First-principles data

[PBEsol] monoclinic Ni3 S1 (C2/m, No. 12), 10 GPa: density of states within about 0.2 eV of the Fermi level = 0.882 states/eV per atom
[AM05] BaAu2AlSn (P4/nmm), at 2 GPa: density of states within about 0.2 eV of the Fermi level = 0.564 states/eV per atom